First-principles data

1. SrGeTeO6 (P312), at 600 K: r²SCAN median vg (heat carriers, highest-κ direction) 2.5 km/s, median relaxation time of heat-carrying phonons along the highest-κ direction 5.3 ps